Simulation summary

## Zr-doped SrTiO₃ perovskite (1 Zr replacing Ti per 4 f.u.), (111) film clamped to the lattice of SrRuO3, space group P1, pseudocubic axes a ≤ b ≤ c
r²SCAN+rVV10 results
remark: not checked against measurements; for one orientation of the dopants; omits the quantum motion that keeps real SrTiO3 non-polar; includes local shifts around the defects
mean Ti polar displacement along the a axis: 0.018 Å
mean polar off-centring of titanium along the b axis: 0.021 Å
site-averaged Ti polar displacement δ_c: 0.072 Å

## acid hydrolysis of the Si-N bond in the silicon oxynitride cluster model Si(OSiH₃)₃-NHSiH₃ by aqueous H₃O⁺, 3 additional explicit water molecules, 1 M etchant, associative mechanism
B3LYP-D4/C-PCM results
remark: this method missed its lab check; ωB97M-V's Si-N barriers are far below those from measured etch rates
Gibbs free energy rise ΔG (25 °C, between the two barrier-defining points of ωB97M-V): 54.0 kJ mol⁻¹